DFT results

Formula & Symmetry & Method & Remark & Result \\
\hline
PrO(NO3) & Aem2 & HSE06 & 4f levels left out & computed least direct gap 4.84 eV \\
Mo-Ru-Ga compound MoRu5Ga4 & P4/mmm & r2SCAN & - & unscreened plasma energy of free electrons 5.64 eV; least unscreened plasma energy over polarisations 3.38 eV; lowest plasmon 22.28 eV; sunlight absorbed by an opaque piece 41 %; daylight through a 10 nm film 22 %; width of hyperbolic range 0.00 eV \\
Ag-Au-Al compound Ag5Au5Al2 & C2/m & r2SCAN & - & nearest neighbours (Au–Al) 2.62 Å; nearest neighbours (Au–Au) 2.74 Å; nearest neighbours (Ag–Au) 2.79 Å; nearest neighbours (Ag–Al) 2.82 Å \\
calcium nickel fluoride (CaNiF4) & C2/c & r²SCAN+U & - & net magnetic moment 0.33 μB per atom \\
Sr4Ba2Sb3F2 & I4/mmm & r²SCAN+rVV10 & - & plasma frequency 1.62 eV; rms Fermi velocity 2.24 ×10⁵ m/s; resistivity times mean free path 49.9 ×10⁻¹⁶ Ω m²; lowest plasma frequency 0.56 eV; highest plasma frequency 1.94 eV; resistivity times mean free path along best axis 35.8 ×10⁻¹⁶ Ω m² \\
cobalt aluminum oxide (Co5AlO8) & R-3m & r²SCAN+U shifted to the HSE06 gap & - & refractive index at 589 nm (across c) 2.38; refractive index at 589 nm (along c) 2.37 \\
Ca-Ag-Al compound Ca2AgAl7 & P4mm & r2SCAN & - & volume 20.6 Å³ per atom \\
NiSc2B4O10 & P21/c & r²SCAN+U & - & shear modulus 135 GPa; Young's modulus 333 GPa; Poisson ratio 0.24; density 4.14 g/cm³; hydrostatic bulk modulus 209 GPa; universal anisotropy index 0.13 \\
Li4GaTaO6 & C2 & r2SCAN & - & mean electron effective mass 1.30 electron masses \\
yttrium magnesium chromium sulfide (Y3Mg2CrS8) & R-3m & r2SCAN & - & net magnetic moment 0.00 μB per atom \\
lead cerium bromide (PbCe2Br8) & C2/m & r²SCAN+rVV10 shifted to the HSE06 gap & - & refractive index at long wavelengths 1.92; electronic permittivity 3.68; refractive index at 589 nm 1.95; birefringence at long wavelengths 0.111; birefringence at 589 nm 0.122; Abbe number 36 \\
Sc-Pt-In compound Sc2Pt3In & P-3m1 & r2SCAN & - & plasma frequency 4.70 eV; rms Fermi velocity 5.65 ×10⁵ m/s; resistivity times mean free path 13.2 ×10⁻¹⁶ Ω m²; lowest plasma frequency 4.66 eV; highest plasma frequency 4.72 eV; resistivity times mean free path along best axis 13.0 ×10⁻¹⁶ Ω m² \\